DFT results

Q: What does RPBE//rev-vdW-DF2 give for the elementary step Al(N(CH₃)₂)(C₂H₅)₂* → N(CH₃)₂* + Al(C₂H₅)₂* on Al₃Ti(110) with Al termination?
A: The activation energy from the adsorbed reactant is 1.00 eV and the transition-state level on the energy profile, with the gas-phase reactant as zero is 0.56 eV.